DFT (PBEsol) run on Np3Se4 in I-43d, no. 220, neutral Np vacancy defect (Vac_{Np}), 28 atoms/cell finished: mean outward shift of the defect site's first shell of neighbours = 0.043 Å, largest shift of a host atom = 0.098 Å
DFT (r2SCAN) run on Pd2Pt3Ba8 in C2/m, no. 12, neutral Pt vacancy defect (Vac_{Pt}) (site 1 of 2), 26 atoms/cell finished: mean outward shift of the defect site's first shell of neighbours = 0.111 Å, largest shift of a host atom = 0.179 Å